Simulation summary

We ran hybrid DFT (HSE06) on Cd on Si's site in diamond cubic Si [Fd-3m] (in its lowest form at each charge) (remark: the spin is unsure) and found that its change in defect formation energy at -1.5% volumetric strain under hydrostatic deformation, charge state +1, Fermi level at the VBM is 106 meV, its change in defect formation energy at +1.5% volumetric strain under hydrostatic deformation, charge state +1, Fermi level at the VBM is -106 meV, its ΔE_form (-1% strain, uniaxial stress ∥ [110], q = +1, EF at VBM, most stable orientation) is 111 meV and its ΔE_form (+1% strain, uniaxial stress ∥ [110], q = +1, EF at VBM, most stable orientation) is -6 meV.
We ran hybrid DFT (HSE06) on Bi replacing Zr in monoclinic ZrO2 (in its lowest form at each charge) (remark: not checked against measurements) and found that its change in defect formation energy at -1.5% volumetric strain under hydrostatic deformation, charge state -1, Fermi level at the VBM is 215 meV, its change in defect formation energy at +1.5% volumetric strain under hydrostatic deformation, charge state -1, Fermi level at the VBM is -212 meV, its formation energy at -2% (001) biaxial strain relative to the unstrained crystal, charge state -1, Fermi level at the valence band maximum is 444 meV, its formation energy at +2% (001) biaxial strain relative to the unstrained crystal, charge state -1, Fermi level at the valence band maximum is -413 meV, its strain-induced shift in formation energy for charge state q = -1 with EF at the valence band maximum, uniaxial stress along [100], ε = -1% is 92 meV and its strain-induced shift in formation energy for charge state q = -1 with EF at the valence band maximum, uniaxial stress along [100], ε = +1% is -97 meV.
When C replacing O neighboring Al replacing Hf in ordered Hf0.5Zr0.5O2 [Pc, monoclinic] (an ordered alloy, in its lowest form at each charge) is calculated with hybrid DFT (HSE06) (remark: the supercell may bias an open shell's anisotropy; not checked against measurements), the hydrostatic strain-induced shift in formation energy for charge state q = 0 at ΔV/V = -1.5% is 85 meV, the hydrostatic strain-induced shift in formation energy for charge state q = 0 at ΔV/V = +1.5% is -96 meV, the strain-induced shift in formation energy under -2% in-plane biaxial strain on (001), charge state q = 0 is -30 meV, the ΔEf (q = 0) at -1% strain under uniaxial stress along [100] is -35 meV and the ΔEf (q = 0) at +1% strain under uniaxial stress along [100] is 25 meV.
We ran hybrid DFT (HSE06) on Ti on Hf's site next to a vacancy of O in HfO2 [Pca21] (in its lowest form at each charge) (remark: not checked against measurements) and found that its change in defect formation energy at -1.5% volumetric strain under hydrostatic deformation, charge state +2, Fermi level at the VBM is -99 meV, its change in defect formation energy at +1.5% volumetric strain under hydrostatic deformation, charge state +2, Fermi level at the VBM is 72 meV, its formation energy at -2% (001) biaxial strain relative to the unstrained crystal, charge state +2, Fermi level at the valence band maximum is -54 meV, its formation energy at +2% (001) biaxial strain relative to the unstrained crystal, charge state +2, Fermi level at the valence band maximum is -61 meV, its strain-induced shift in formation energy for charge state q = +2 with EF at the valence band maximum, uniaxial stress along [100], ε = -1% is 7 meV and its strain-induced shift in formation energy for charge state q = +2 with EF at the valence band maximum, uniaxial stress along [100], ε = +1% is -28 meV.
We ran hybrid DFT (HSE06) on N on O's site next to a vacancy of Ga in beta-Ga2O3 [C2/m] (in its lowest form at each charge) (remark: the supercell may bias an open shell's anisotropy; not checked against measurements) and found that its change in defect formation energy at -1.5% volumetric strain under hydrostatic deformation, charge state +3, Fermi level at the VBM is -3 meV, its change in defect formation energy at +1.5% volumetric strain under hydrostatic deformation, charge state +3, Fermi level at the VBM is -19 meV, its formation energy at -2% (001) biaxial strain relative to the unstrained crystal, charge state +3, Fermi level at the valence band maximum is -220 meV, its formation energy at +2% (001) biaxial strain relative to the unstrained crystal, charge state +3, Fermi level at the valence band maximum is 315 meV, its strain-induced shift in formation energy for charge state q = +3 with EF at the valence band maximum, uniaxial stress along [100], ε = -1% is 13 meV and its strain-induced shift in formation energy for charge state q = +3 with EF at the valence band maximum, uniaxial stress along [100], ε = +1% is -26 meV.
We ran hybrid DFT (HSE06) on Pt replacing Mg in rock-salt MgO (in its lowest form at each charge) (remark: the supercell may bias an open shell's anisotropy; not checked against measurements) and found that its change in defect formation energy at -1.5% volumetric strain under hydrostatic deformation, charge state +1, Fermi level at the VBM is 81 meV, its change in defect formation energy at +1.5% volumetric strain under hydrostatic deformation, charge state +1, Fermi level at the VBM is -77 meV, its change in defect formation energy at -2% biaxial strain in the (001) plane, most favorable orientation, charge state +1, Fermi level at the VBM is 41 meV, its change in defect formation energy at +2% biaxial strain in the (001) plane, most favorable orientation, charge state +1, Fermi level at the VBM is -180 meV, its ΔE_form (-1% strain, uniaxial stress ∥ [110], q = +1, EF at VBM, most stable orientation) is 26 meV and its ΔE_form (+1% strain, uniaxial stress ∥ [110], q = +1, EF at VBM, most stable orientation) is -10 meV.
We ran hybrid DFT (HSE06) on Rh replacing Si in beta-Si3N4 (in its lowest form at each charge) (remark: the supercell may bias an open shell's anisotropy; a doubtful electronic state; not checked against measurements) and found that its hydrostatic strain-induced shift in formation energy for charge state q = 0 at ΔV/V = -1.5% is 137 meV, its hydrostatic strain-induced shift in formation energy for charge state q = 0 at ΔV/V = +1.5% is -142 meV, its strain-induced shift in formation energy under +2% in-plane biaxial strain on (001), charge state q = 0 is -335 meV, its formation enthalpy change of the defect in charge state 0 with uniaxial loading along [100] to -1% strain, preferred orientation is -27 meV and its formation enthalpy change of the defect in charge state 0 with uniaxial loading along [100] to +1% strain, preferred orientation is -157 meV.
We ran hybrid DFT (HSE06) on Li replacing Be in α-BeO (in its lowest form at each charge) (remark: not checked against measurements) and found that its hydrostatic strain-induced shift in formation energy for charge state q = 0 at ΔV/V = -1.5% is 119 meV, its hydrostatic strain-induced shift in formation energy for charge state q = 0 at ΔV/V = +1.5% is -121 meV, its strain-induced shift in formation energy under -2% in-plane biaxial strain on (001), charge state q = 0 is 365 meV, its strain-induced shift in formation energy under +2% in-plane biaxial strain on (001), charge state q = 0 is -379 meV, its formation enthalpy change of the defect in charge state 0 with uniaxial loading along [100] to -1% strain, preferred orientation is 69 meV and its formation enthalpy change of the defect in charge state 0 with uniaxial loading along [100] to +1% strain, preferred orientation is -72 meV.
We ran DFT (PBEsol) on Co on Al's site in B2 NiAl [Pm-3m] (remark: not checked against measurements) and found that its formation energy relative to the unstrained crystal at -1.5% hydrostatic volume strain is -49 meV, its formation energy relative to the unstrained crystal at +1.5% hydrostatic volume strain is 47 meV, its formation energy shift under -2% in-plane biaxial strain on (001) is -98 meV, its formation energy shift under +2% in-plane biaxial strain on (001) is -1 meV, its change in defect formation energy at -1% strain under uniaxial stress along [100] is -11 meV and its change in defect formation energy at +1% strain under uniaxial stress along [100] is 2 meV.
We ran hybrid DFT (HSE06) on an interstitial F atom neighboring As replacing Si in α-quartz SiO2 (in its lowest form at each charge) (remark: it may have changed its form; not checked against measurements) and found that its hydrostatic strain-induced shift in formation energy for charge state q = 0 at ΔV/V = -1.5% is 85 meV.
We ran hybrid DFT (HSE06) on an Al monovacancy in alpha-Al2O3 [R-3c, rhombohedral] (in its lowest form at each charge) (remark: the supercell may bias an open shell's anisotropy; not checked against measurements) and found that its change in defect formation energy at -1.5% volumetric strain under hydrostatic deformation, charge state -2, Fermi level at the VBM is 118 meV, its change in defect formation energy at +1.5% volumetric strain under hydrostatic deformation, charge state -2, Fermi level at the VBM is -133 meV, its formation energy at -2% (001) biaxial strain relative to the unstrained crystal, charge state -2, Fermi level at the valence band maximum is -59 meV, its formation energy at +2% (001) biaxial strain relative to the unstrained crystal, charge state -2, Fermi level at the valence band maximum is -508 meV, its ΔE_form (-1% strain, uniaxial stress ∥ [100], q = -2, EF at VBM, most stable orientation) is -20 meV and its ΔE_form (+1% strain, uniaxial stress ∥ [100], q = -2, EF at VBM, most stable orientation) is -98 meV.
We ran hybrid DFT (HSE06) on an interstitial C atom in wurtzite AlN [P6_3mc, hexagonal] (in its lowest form at each charge) (remark: not checked against measurements) and found that its change in defect formation energy at -1.5% volumetric strain under hydrostatic deformation, charge state +1, Fermi level at the VBM is 266 meV, its change in defect formation energy at +1.5% volumetric strain under hydrostatic deformation, charge state +1, Fermi level at the VBM is -259 meV, its formation energy at -2% (001) biaxial strain relative to the unstrained crystal, charge state +1, Fermi level at the valence band maximum is 288 meV, its formation energy at +2% (001) biaxial strain relative to the unstrained crystal, charge state +1, Fermi level at the valence band maximum is -354 meV, its ΔE_form (-1% strain, uniaxial stress ∥ [100], q = +1, EF at VBM, most stable orientation) is 24 meV and its ΔE_form (+1% strain, uniaxial stress ∥ [100], q = +1, EF at VBM, most stable orientation) is -75 meV.
We ran hybrid DFT (HSE06) on a C monovacancy neighboring O replacing C in 4H-SiC (in its lowest form at each charge) (remark: not checked against measurements) and found that its hydrostatic strain-induced shift in formation energy for charge state q = 0 at ΔV/V = -1.5% is -45 meV, its hydrostatic strain-induced shift in formation energy for charge state q = 0 at ΔV/V = +1.5% is 32 meV, its strain-induced shift in formation energy under -2% in-plane biaxial strain on (001), charge state q = 0 is -567 meV, its strain-induced shift in formation energy under +2% in-plane biaxial strain on (001), charge state q = 0 is 423 meV, its formation enthalpy change of the defect in charge state 0 with uniaxial loading along [100] to -1% strain, preferred orientation is -195 meV and its formation enthalpy change of the defect in charge state 0 with uniaxial loading along [100] to +1% strain, preferred orientation is -73 meV.
When Ir on Si's site in zinc-blende SiGe [F-43m] (an ordered alloy, in its lowest form at each charge) is calculated with hybrid DFT (HSE06) (remark: not checked against measurements), the hydrostatic strain-induced shift in formation energy for charge state q = 0 at ΔV/V = -1.5% is -3 meV, the hydrostatic strain-induced shift in formation energy for charge state q = 0 at ΔV/V = +1.5% is 4 meV, the change in defect formation energy at -2% biaxial strain in the (001) plane, most favorable orientation, charge state 0 is -145 meV, the change in defect formation energy at +2% biaxial strain in the (001) plane, most favorable orientation, charge state 0 is -77 meV, the formation enthalpy change of the defect in charge state 0 with uniaxial loading along [110] to -1% strain, preferred orientation is -27 meV and the formation enthalpy change of the defect in charge state 0 with uniaxial loading along [110] to +1% strain, preferred orientation is -59 meV.
When S replacing Co in fluorite-type CoSi2 [Fm-3m, cubic] is calculated with DFT (PBEsol) (remark: not checked against measurements), the formation energy relative to the unstrained crystal at -1.5% hydrostatic volume strain is 160 meV, the formation energy relative to the unstrained crystal at +1.5% hydrostatic volume strain is -161 meV, the formation energy shift under -2% in-plane biaxial strain on (001) is 207 meV, the formation energy shift under +2% in-plane biaxial strain on (001) is -150 meV, the change in defect formation energy at -1% strain under uniaxial stress along [100] is 28 meV and the change in defect formation energy at +1% strain under uniaxial stress along [100] is -23 meV.
We ran hybrid DFT (HSE06) on As on Ge's site next to P on Ge's site in diamond-cubic Ge [Fd-3m] (in its lowest form at each charge) (remark: the pair may not be bound) and found that its change in defect formation energy at -1.5% volumetric strain under hydrostatic deformation, charge state +1, Fermi level at the VBM is 9 meV, its change in defect formation energy at +1.5% volumetric strain under hydrostatic deformation, charge state +1, Fermi level at the VBM is -10 meV, its change in defect formation energy at -2% biaxial strain in the (001) plane, most favorable orientation, charge state +1, Fermi level at the VBM is 92 meV, its change in defect formation energy at +2% biaxial strain in the (001) plane, most favorable orientation, charge state +1, Fermi level at the VBM is 141 meV, its ΔE_form (-1% strain, uniaxial stress ∥ [110], q = +1, EF at VBM, most stable orientation) is 38 meV and its ΔE_form (+1% strain, uniaxial stress ∥ [110], q = +1, EF at VBM, most stable orientation) is 2 meV.
When substitutional O neighboring substitutional As in diamond (C) (in its lowest form at each charge) is calculated with hybrid DFT (HSE06) (remark: the pair may not be bound), the change in defect formation energy at -1.5% volumetric strain under hydrostatic deformation, charge state +2, Fermi level at the VBM is 585 meV, the change in defect formation energy at +1.5% volumetric strain under hydrostatic deformation, charge state +2, Fermi level at the VBM is -572 meV, the ΔE_form (-1% strain, uniaxial stress ∥ [110], q = +2, EF at VBM, most stable orientation) is 363 meV and the ΔE_form (+1% strain, uniaxial stress ∥ [110], q = +2, EF at VBM, most stable orientation) is -340 meV.
We ran hybrid DFT (HSE06) on an interstitial Pt atom in alpha-GaN (in its lowest form at each charge) (remark: not checked against measurements) and found that its change in defect formation energy at -1.5% volumetric strain under hydrostatic deformation, charge state +1, Fermi level at the VBM is 422 meV, its change in defect formation energy at +1.5% volumetric strain under hydrostatic deformation, charge state +1, Fermi level at the VBM is -420 meV, its formation energy at -2% (001) biaxial strain relative to the unstrained crystal, charge state +1, Fermi level at the valence band maximum is 933 meV, its formation energy at +2% (001) biaxial strain relative to the unstrained crystal, charge state +1, Fermi level at the valence band maximum is -776 meV, its ΔE_form (-1% strain, uniaxial stress ∥ [100], q = +1, EF at VBM, most stable orientation) is 154 meV and its ΔE_form (+1% strain, uniaxial stress ∥ [100], q = +1, EF at VBM, most stable orientation) is -156 meV.
We ran hybrid DFT (HSE06) on Cu on Zn's site next to a vacancy of Zn in wurtzite ZnO [P63mc] (in its lowest form at each charge) (remark: not checked against measurements) and found that its hydrostatic strain-induced shift in formation energy for charge state q = 0 at ΔV/V = -1.5% is 22 meV, its hydrostatic strain-induced shift in formation energy for charge state q = 0 at ΔV/V = +1.5% is -41 meV, its strain-induced shift in formation energy under -2% in-plane biaxial strain on (001), charge state q = 0 is -25 meV, its strain-induced shift in formation energy under +2% in-plane biaxial strain on (001), charge state q = 0 is -93 meV, its formation enthalpy change of the defect in charge state 0 with uniaxial loading along [100] to -1% strain, preferred orientation is -18 meV and its formation enthalpy change of the defect in charge state 0 with uniaxial loading along [100] to +1% strain, preferred orientation is -21 meV.
We ran hybrid DFT (HSE06) on Au replacing In in c-In2O3 (in its lowest form at each charge) (remark: not checked against measurements) and found that its change in defect formation energy at -1.5% volumetric strain under hydrostatic deformation, charge state +2, Fermi level at the VBM is -36 meV, its change in defect formation energy at +1.5% volumetric strain under hydrostatic deformation, charge state +2, Fermi level at the VBM is 32 meV, its change in defect formation energy at -2% biaxial strain in the (001) plane, most favorable orientation, charge state +2, Fermi level at the VBM is 20 meV, its change in defect formation energy at +2% biaxial strain in the (001) plane, most favorable orientation, charge state +2, Fermi level at the VBM is 102 meV, its ΔE_form (-1% strain, uniaxial stress ∥ [110], q = +2, EF at VBM, most stable orientation) is -13 meV and its ΔE_form (+1% strain, uniaxial stress ∥ [110], q = +2, EF at VBM, most stable orientation) is -4 meV.
We ran hybrid DFT (HSE06) on Hf on In's site next to a vacancy of In in InGaZnO4 [P2/m] (with its cations ordered, in its lowest form at each charge) (remark: the supercell may bias an open shell's anisotropy; not checked against measurements) and found that its change in defect formation energy at -1.5% volumetric strain under hydrostatic deformation, charge state -1, Fermi level at the VBM is 9 meV, its change in defect formation energy at +1.5% volumetric strain under hydrostatic deformation, charge state -1, Fermi level at the VBM is -20 meV, its formation energy at -2% (001) biaxial strain relative to the unstrained crystal, charge state -1, Fermi level at the valence band maximum is -129 meV, its formation energy at +2% (001) biaxial strain relative to the unstrained crystal, charge state -1, Fermi level at the valence band maximum is 8 meV, its strain-induced shift in formation energy for charge state q = -1 with EF at the valence band maximum, uniaxial stress along [100], ε = -1% is -28 meV and its strain-induced shift in formation energy for charge state q = -1 with EF at the valence band maximum, uniaxial stress along [100], ε = +1% is 18 meV.